When Rb2Au12Sn7 in P-3 is calculated with r2SCAN, the D_calc is 11.44 g/cc, the formation energy ΔE_cp relative to the most competing phases is 14 meV/atom, the crystal binding energy relative to isolated atoms is 3.30 eV per atom and the total DOS at the Fermi energy is 0.38 per eV per atom. We ran r2SCAN on the (001) face of orthorhombic Mn2TaB4 in Immm and found that its vacuum work function is 3.40 eV. We ran r2SCAN on the (201) surface of Fe2Co5Sn in Pbam and found that its vacuum work function is 4.57 eV. We ran r2SCAN+rVV10 on orthorhombic ZnCu2Y2 in Immm and found that its bulk modulus is 82 GPa. We ran r2SCAN+rVV10 on the (0001) surface of Ge3TeSe2 in P-3m1 and found that its vacuum work function is 4.31 eV. When the (331) surface of Mn2FeGe in F-43m is calculated with r2SCAN, the surface energy γ is 1.67 J/m^2. When Ca2CdTe3 in Pnma is calculated with r2SCAN, the D_calc is 4.87 g/cc, the formation energy ΔE_cp relative to the most competing phases is 160 meV/atom and the crystal binding energy relative to isolated atoms is 3.32 eV per atom. When the (10-3) surface of Zr9O2N4 in C2/m is calculated with PBEsol, the surface energy γ is 1.69 J/m^2. When rhombohedral BiTlTe2 in R-3m is calculated with HSE06, the calculated electronic band gap is 0.76 eV. When tetragonal Bi2SnZn in I-42d is calculated with r2SCAN+rVV10, the D_calc is 7.34 g/cc, the formation energy ΔE_cp relative to the most competing phases is 76 meV/atom, the crystal binding energy relative to isolated atoms is 2.48 eV per atom and the total DOS at the Fermi energy is 0.05 per eV per atom. We ran r2SCAN+rVV10 on tetragonal Sn2CsBr5 in I4/mcm and found that its magnetic moment is 0.00 μB per atom. We ran r2SCAN+U on the (11-3) face of monoclinic TaFeSr2O6 in P21/c and found that its ionization energy is 5.75 eV. We ran r2SCAN on orthorhombic GaSrP in Pnma and found that its D_calc is 4.29 g/cc, its formation energy ΔE_cp relative to the most competing phases is 13 meV/atom, its crystal binding energy relative to isolated atoms is 3.62 eV per atom and its total DOS at the Fermi energy is 0.03 per eV per atom. When Ca4ZnFe3Si8O24 in P2 is calculated with r2SCAN+U (remark: the magnetic order is undecided), the magnetic moment is 0.10 μB per atom. When orthorhombic Pt2MgCaP2 in Pmc21 is calculated with r2SCAN, the shear modulus of elasticity is 41 GPa and the tensile modulus is 109 GPa. When tetragonal SnGa4Sb2Te in I-4 is calculated with HSE06, the calculated E_g^dir is 0.69 eV and the calculated E_gap with SO coupling is 0.46 eV. When the point defect V_{Bi}× in rhombohedral BiGeTe3 in R-3 is calculated with r2SCAN+rVV10, the total magnetic moment change ΔM upon vacancy formation is 0.00 μ_B. We ran r2SCAN on tetragonal ZnCo4 in I4/m and found that its magnetic moment is 1.48 μB per atom. When trigonal YCaNaF6 in P3 is calculated with r2SCAN, the atomic volume is 12.1 Å^3/atom. We ran r2SCAN on Na2Cu4In3 in C2/m and found that its enthalpy of formation is 0.09 eV per atom. When the (10-10) face of trigonal FeLaTeO6 in P312 is calculated with r2SCAN, the surface energy γ is 1.14 J/m^2. We ran r2SCAN on Mg3Hf5C in P63/mcm (no spin) and found that its D_calc is 9.15 g/cc, its crystal binding energy relative to isolated atoms is 4.94 eV per atom and its total DOS at the Fermi energy is 0.602 per eV per atom. We ran r2SCAN+rVV10 on the (100) face of orthorhombic Rb2SbBr5 in Pnma and found that its surface energy γ is 0.18 J/m^2. We ran r2SCAN+rVV10 on the (101) face of orthorhombic ordered Ta1.75Nb0.25W in Immm and found that its surface energy γ is 3.40 J/m^2.